DFT results

An N atom (in a molecule with no bond to the surface; bonded to 2 C and Si; accepting an H bond from O) of intact adsorbed SiMe2(NMe2)2 on α-cristobalite SiO2(101) with 4.9 single silanols per nm² (coverage 0.61 per nm²) was studied in r2SCAN ΔSCF on r2SCAN+rVV10 geometries (remark: not checked against measurements), where its N 1s XPS chemical shift vs. N bonded to 2 C and one Si in gas-phase BDMADMS equals 0.77 eV, its initial-state N 1s CLS (ref.: N bonded to 2 C and Si in gas-phase BDMADMS) equals 1.53 eV and its final-state term of the N 1s CLS vs N bonded to 2 C and Si in SiMe2(NMe2)2(g) equals -0.76 eV.

Within PBEsol ΔSCF on r2SCAN+rVV10 geometries, an N atom (bonded to H and 2 C) of intact adsorbed pyrrole on bare Si(100) in the p(2×2) buckled-dimer reconstruction (surface coverage 0.85 nm⁻²) (remark: not checked against measurements) is found to have a core-level N 1s binding-energy shift (relative to N bonded to H and 2 C in gaseous pyrrole) of -2.54 eV.

B on Si's site next to C on N's site in β-Si3N4 (space group P63/m) (charge +2, on the N site with 3 Si at 1.73 Å, atom: N with 1 C at 1.35 Å and 2 Si at 1.87 to 1.89 Å, 1.3 Å from the defect) was studied in HSE06 ΔSCF on r2SCAN geometries (remark: such values missed their lab check), where its N 1s core-level shift relative to the same site in the perfect crystal equals 3.14 eV and its N 1s BE shift referenced to the mean over N sites in the pristine host equals 2.84 eV.

Within HSE06 ΔSCF, an N atom (bonded to 3 Si at 1.71 to 1.74 Å; 1.7 Å from the defect's centre; 0.4 Å into the amorphous Si3N4 from the interface) at a Si dangling bond (backed by three N) (charge +1; 2.0 Å into the amorphous Si3N4 from the interface) in a stack of SiO2 on Si3N4 (model 2) (remark: atoms' shifts narrowly missed their lab check; one small model of the interface) is found to have a N 1s CLS vs. mean BE inside defect-free a-Si₃N₄ of 1.67 eV.

An N atom (bonded to 2 C, and to Ir of the surface) of intact adsorbed pyridine on Ir(111), with a quarter layer of O in fcc hollows (2×2) (coverage 0.98 per nm²) was studied in PBEsol ΔSCF on r2SCAN+rVV10 geometries (remark: not checked against measurements; at best metastable, as a reacted form is lower), where its core-level N 1s binding-energy shift (relative to N bonded to 2 C in gaseous pyridine, after adding the adsorbate-free surface's work function) equals 0.56 eV.

Within PBEsol ΔSCF on r2SCAN+rVV10 geometries, a surface N atom (bonded to 2 H and Al; accepting 3 H bonds from N, donating 2 H bonds to N; level with the surface's top heavy atom; one of 9 alike) of AlN(0001) with 75% NH₂ and 25% NH₃ on the top-layer Al sites (remark: its lab check passed, but had no case like this; the slab has an unscreened polarization field; the slab's own field lowers the top's lines by roughly 0.55 eV against the substrate's) is found to have a N 1s BE shift from the substrate signal of 0.72 eV.

An N atom (bonded to 2 H and C, and to Al of the surface) of intact adsorbed MeNH2 on clean (110)-oriented NiAl surface (surface coverage 1.08 nm⁻²) was studied in PBEsol ΔSCF on r2SCAN+rVV10 geometries (remark: not checked against measurements), where its core-level N 1s binding-energy shift (relative to N bonded to 2 H and C in gaseous MeNH2, after adding the adsorbate-free surface's work function) equals -0.01 eV.

Within r2SCAN ΔSCF on r2SCAN+rVV10 geometries, an N atom (bonded to 2 C and Zr; accepting an H bond from O; one of 3 alike) of intact adsorbed Zr(NMe2)4 on non-crystalline InGaZnO₄ carrying 6.9 OH per nm² of surface (surface coverage 0.86 nm⁻²) (remark: not checked against measurements; one small patch, and a learned potential made the glass; the surface is metastable, as it has a lower form; at best metastable, as a reacted form is lower) is found to have a N 1s binding energy shift with respect to N bound to 2 C and one Zr in gas-phase TDMAZr of -0.19 eV, an initial-state contribution to the N 1s core-level shift relative to N bonded to 2 C and Zr in gas-phase Zr(NMe2)4 of 0.76 eV and a final-state (screening) part of the N 1s shift (relative to N bonded to 2 C and Zr in gaseous Zr(NMe2)4) of -0.95 eV.

An N atom (in C2H8NSi; bonded to 2 C and Si, and to Si of the surface) of reacted SiH3(NMe2) (split into C2H8NSi (on Co and Si) and H (on Co and Si)) on clean CoSi₂(111) with the surface stacking sequence Si/Co/Si (surface coverage 0.91 nm⁻²) was studied in r2SCAN ΔSCF on r2SCAN+rVV10 geometries (remark: not checked against measurements; other products may be lower), where its core-level N 1s binding-energy shift (relative to N bonded to 2 C and Si in gaseous SiH3(NMe2), after adding the adsorbate-free surface's work function) equals 0.27 eV, its initial-state part of the N 1s shift (relative to N bonded to 2 C and Si in gaseous SiH3(NMe2), after adding the adsorbate-free surface's work function) equals 3.06 eV and its final-state (screening) part of the N 1s shift (relative to N bonded to 2 C and Si in gaseous SiH3(NMe2), after adding the adsorbate-free surface's work function) equals -2.79 eV.

An N atom (in C8H25MoN4; bonded to 2 C and Mo; one of 2 alike) of reacted Mo(NMe2)4 (turned into C8H25MoN4 (with H from the slab, on O)) on non-crystalline Al₂O₃ carrying 7.2 OH per nm² of surface (surface coverage 0.90 nm⁻²) was studied in HSE06 ΔSCF on r2SCAN+rVV10 geometries (remark: not checked against measurements; one small patch, and a learned potential made the glass; the surface is metastable, as it has a lower form; other products may be lower), where its core-level N 1s binding-energy shift (relative to N bonded to 2 C and Mo in gaseous Mo(NMe2)4) equals 0.84 eV.

An N atom (in C6H18N3Sn; bonded to 2 C and Sn, and to Rh of the surface; one of 2 alike) of reacted Sn(NMe2)4 (split into C6H18N3Sn (on Rh) and C2H6N (on Rh)) on adsorbate-free Rh (111) facet (surface coverage 1.01 nm⁻²) was studied in r2SCAN ΔSCF on r2SCAN+rVV10 geometries (remark: not checked against measurements; other products may be lower), where its ΔBE(N 1s) relative to N bound to 2 C and Sn in TDMASn vapor after adding the pre-adsorption work function φ equals 0.09 eV, its initial-state term of the N 1s BE shift against N bonded to 2 C and Sn in tetrakis(dimethylamido)tin(IV) vapour, after addition of the work function of the surface without the adsorbate equals 2.53 eV and its final-state (screening) part of the N 1s shift (relative to N bonded to 2 C and Sn in gaseous Sn(NMe2)4, after adding the adsorbate-free surface's work function) equals -2.44 eV.

An N atom (bonded to 2 C and Hf, and to Ru of the surface) of intact adsorbed HfCp(NMe2)3 on (0001) face of ruthenium with 25% of its hcp hollows filled by oxygen in a 2×2 superstructure (surface coverage 0.99 nm⁻²) was studied in RPBE ΔSCF on r2SCAN+rVV10 geometries (remark: not checked against measurements), where its N 1s XPS chemical shift vs. gas-phase Hf(C5H5)[N(CH3)2]3 (N bonded to 2 C and Hf) after adding the surface's pre-adsorption work function equals 0.20 eV.

An N atom (bonded to 2 C and Hf) of intact adsorbed HfCp(NMe2)3 on non-crystalline HfO₂ carrying 6.7 OH per nm² of surface (surface coverage 0.84 nm⁻²) was studied in PBEsol ΔSCF on r2SCAN+rVV10 geometries (remark: not checked against measurements; one small patch, and a learned potential made the glass; at best metastable, as a reacted form is lower; a bond of the surface opens), where its N 1s binding energy shift vs. N bound to 2 C and Hf in HfCp(NMe2)3 vapor equals -0.78 eV.

Within PBEsol ΔSCF on HSE06 geometries, an N atom (bonded to 1 H at 1.02 Å and 2 Si at 1.75 to 1.76 Å; 0.5 Å into the Si from the interface) in a stack of Si3N4 on Si(001) (remark: atoms' shifts narrowly missed their lab check; one small model of the interface; includes this model's interface dipole) is found to have an EB − ⟨EB⟩ for N 1s (average taken inside the amorphous Si₃N₄) of -0.02 eV, an initial-state contribution to the N 1s core-level shift relative to the mean line inside the amorphous Si₃N₄ of 0.31 eV and a final-state screening component of the N 1s XPS shift from the mean line in the bulk-like region of the amorphous Si₃N₄ of -0.33 eV.